Calculated properties

wurtzite GaN (P63mc), F on N's site next to F on N's site, charge +1, spin 1/2, about C1 symmetry, nucleus: Ga with 4 N at 1.94 to 1.95 Å, 3.2 Å from the atom with the most spin / PBEsol on HSE06 geometries (remark: this charge is never the stable one; the isotropic part lacks core polarization) / isotropic hyperfine parameter a(⁶⁹Ga) 72.5 MHz / b(⁶⁹Ga) (axial hf term, A∥ = a + 2b) 4.46 MHz
β-Ga2O3, complex formed by lithium substituting for gallium and titanium substituting for gallium, charge 0, spin 1/2, on the Ga site with 4 O at a mean 1.84 Å and the Ga site with 6 O at a mean 2.00 Å, about C1 symmetry, nucleus: Ga with 6 O at 1.92 to 2.08 Å, 2.01 Å from the atom with the most spin / DD-PBE0 on HSE06 geometries (remark: the isotropic part lacks core polarization) / isotropic hyperfine parameter a(⁶⁹Ga) -56.4 MHz / b(⁶⁹Ga) (axial hf term, A∥ = a + 2b) -0.45 MHz